Simulation summary

Crystal & System & Theory & Mean Ge charge state from Bader partitioning, positive for electron loss [e] & Mean Hf charge state from Bader partitioning, positive for electron loss [e] & Mean Zr charge state from Bader partitioning, positive for electron loss [e] & Mean O charge state from Bader partitioning, positive for electron loss [e] \\
\hline
monoclinic (P21/c) Hf0.5Zr0.5O2 with Ge on 6.25% of the cation sites & clamped to the polar phase's (001) plane at +1% biaxial strain, in its own lowest orientation, one quasi-random Hf15Zr15Ge2O64 cell & r2SCAN+rVV10 & 2.53 & 2.72 & 2.69 & -1.35 \\